gas-phase reaction La(NEt2)3 → LaH(NEt2)2 + EtN=CHMe by transition-state theory on PBE0-D3(BJ) (remark: not checked against measurements; the saddle lies below the separated products) → log10 of the HPL rate constant k∞ in s⁻¹ at 200 °C 0.4, log10 of the HPL rate constant k∞ in s⁻¹ at 300 °C 4.0, log10 of the HPL rate constant k∞ in s⁻¹ at 400 °C 5.6
beryllium–manganese neutral-atom pair in isolation, lowest electronic state found, spin-unrestricted by scalar-relativistic r2SCAN → twice the total spin projection (2S_z) at 0.8 Å 1, twice the total spin projection (2S_z) at 0.9 Å 3, twice the total spin projection (2S_z) at 1 Å 3, twice the total spin projection (2S_z) at 1.1 Å 3
gaseous In(hfac), hfac: hexafluoroacetylacetonato by PBE0-D3(BJ) → permanent electric dipole moment 2.22 D, HOMO eigenvalue -7.64 eV, calculated HOMO–LUMO gap 5.02 eV, ZPE 174.1 kJ/mol, standard molar entropy at 298 K 491 J/(mol K), harmonic frequency of the strongest IR band 1707 1/cm
reaction W(CO)(N2)(g) + e⁻ → W(N2)⁻(g) + CO⁺(g) + e⁻ by r2SCAN-D4//ωB97X-D3(BJ) (remark: not checked against measurements; a ground state's spin is unsure) → thermochemical threshold at 0 K 14.63 eV
the gas-phase dissociative ionization e⁻ + C6F12O → CF3CFC(O)CF(CF3)2⁺ (rearranged) + F + 2 e⁻, parent molecule: perfluoro(2-methyl-3-pentanone) by ωB97M-V//ωB97X-D3(BJ) → thermochemical threshold at 0 K 13.93 eV
wurtzite Al0.75Sc0.25N with 16.7% Ga on the cation sublattice, (0001) film at -3% biaxial strain, one quasi-random Al28Sc12Ga8N48 cell, uniform polarization reversal through the layered hexagonal structure by r²SCAN (remark: not checked against measurements) → polarisation switching barrier 569.0 meV per formula unit, ΔE between final and initial polarization states, E_final − E_initial, with dopants kept on their original sites 4.6 meV per formula unit
atomic Si adlayer on Mo(110), 1.12 nm² cell by rev-vdW-DF2 → work function at a coverage of 16.9 per nm² 4.85 eV, q_Bader per adsorbate (average, 16.9 nm⁻²) -0.11 e
cadmium(II) telluride in F-43m, coherent (111) twin boundary, a rotation twin, under 3% compressive strain along the plane's normal, counting the work against that constant stress by r²SCAN (remark: not checked against measurements) → planar fault energy 6.8 mJ/m²
gallium mononitride, pair made of a vacancy on the Ga sublattice and a vacancy on the N sublattice, charge +2, spin 1, about Cs symmetry, nucleus: Ga with 4 N at 1.93 to 1.94 Å, 1.93 Å from the atom with the most spin, mean of 2 alike by HSE06 (remark: the isotropic part lacks core polarization) → gallium-69 hyperfine parameter along the principal axis of weakest coupling -44.9 MHz, gallium-69 hyperfine parameter along the principal axis of second-strongest coupling -50.8 MHz, gallium-69 hyperfine parameter along the principal axis of strongest coupling -52.2 MHz
the reaction Rh(PF3)2* + AlH3Cl* → RhH(PF3)2* + AlH2Cl* on Al/Rh-terminated RhAl(110) by harmonic transition-state theory on optB88-vdW//rev-vdW-DF2 (remark: the same calculation in rev-vdW-DF2 missed its lab check on barriers; only an estimate, as no saddle converged) → log10 of the site-normalized forward rate constant in s⁻¹ at unit coverages, 200 °C -5.8, log10 of the site-normalized forward rate constant in s⁻¹ at unit coverages, 300 °C -2.6, log10 of the site-normalized forward rate constant in s⁻¹ at unit coverages, 400 °C -0.3, base-10 logarithm of the per-site reverse rate constant in s⁻¹ at 300 °C and unit coverages -4.4
bare W(110) surface, C atom (bonded to 2 H, C and S) of intact adsorbed HexSH, coverage 0.88 per nm² by r2SCAN on r2SCAN+rVV10 geometries (remark: at best metastable, as a reacted form is lower) → atoms-in-molecules (AIM) charge on C in the ground state -0.11 e, Bader atomic charge q(C) in the core-hole final state, hole charge counted -1.10 e, increase in the adsorbate's Bader electron population with the core hole (an overestimate of the charge transfer) 0.69
surface reaction HN(CH3)2_ads → N(CH3)2_ads + H_ads on single-crystal Cu(111) by optB88-vdW//rev-vdW-DF2 (remark: the same calculation in rev-vdW-DF2 missed its lab check) → energy barrier for the surface reaction from the adsorbed initial state 1.64 eV, transition-state energy referenced to the vapor-phase reactant 0.71 eV
amorphous In3GaZn2O8 with an amorphous Al2O3 overlayer, O atom (bonded to 1 Zn at 1.93 Å and 2 In at 2.02 to 2.10 Å; 6.3 Å into the amorphous In3GaZn2O8 from the interface) in a stack by PBEsol ΔSCF on HSE06 geometries (remark: atoms' shifts narrowly missed their lab check; one small model of the interface) → O 1s chemical shift from the average binding energy in the bulk-like region of the amorphous In3GaZn2O8 -0.40 eV, initial-state ΔBE(O 1s) vs. mean line in the a-In3GaZn2O8 interior -0.38 eV, final-state (relaxation) component of the O 1s chemical shift referenced to the mean peak position inside the amorphous In3GaZn2O8 -0.02 eV
a-In–Ga–Zn–O with cation ratio In:Ga:Zn = 5:1:6, In atom (with a share of the trapped electrons; neighbours O at 2.17, 2.18, 2.21 and 2.52 Å; nearest metal Zn at 2.73 Å; 3.26 Å from the defect) at interstitial H (charge -1; as a hydroxyl; nearest metals Zn at 2.3 Å, In at 2.6 Å, In at 2.8 Å, Zn at 2.9 Å and In at 2.9 Å) by r²SCAN (remark: such values missed their lab check, which had only other elements; a learned potential made the glass; it may ionize in a larger cell; metals trap two of the electrons, and in HSE06 such forms are almost never as stable as charge +1) → ¹¹⁵In nuclear quadrupole coupling constant (C_Q) -316 MHz, quadrupole asymmetry parameter η 0.20
fcc aluminum (100) surface beneath a thin melt-quenched layer of Al2O3, layer of 51 atoms per nm², mean of 2 samples, 128 Å² surface cell by LAK + Boltzmann transport (remark: the same calculation in r2SCAN missed its lab check; a learned potential made the layer) → surface diffuseness 1 − p (0 = fully specular) 0.759, resistivity size-effect coefficient per surface, Δρ × t, thick-film limit 8.79 μΩ cm nm
4H-carborundum, pair made of the N interstitial and the N interstitial, 4H polytype, charge -1, spin 1/2, about C1 symmetry, nucleus: N with 1 C at 1.40 Å and 2 Si at 1.68 to 1.76 Å, part of the defect, 2.17 Å from the atom with the most spin by r2SCAN on HSE06 geometries (remark: this charge is never the stable one; in a test radical the isotropic part was over 25% off the all-electron value) → a_iso(¹⁴N) 3.70 MHz, nitrogen-14 anisotropic hyperfine parameter (A∥ − a)/2 4.04 MHz